Formula & Symmetry & Functional & Hole effective mass m$_h$* harmonically averaged over directions [mₑ] & Shear modulus (VRH average) [GPa] & Polycrystalline Young's modulus (Hill) [GPa] & Maximum phonon frequency at Γ (simulation cell) [cm^-1] & Na$_2$SiO$_3$–Na$_2$GeO$_3$ mixing energy (Cmc21 endmembers as reference) [meV atom⁻¹] & Poisson's ratio (Hill) \\
\hline
Na$_4$SiGeO$_6$ & #8 & PBEsol & 3.683 & 31.21 & 79.93 & 987.8 & 2.96 & 0.281 \\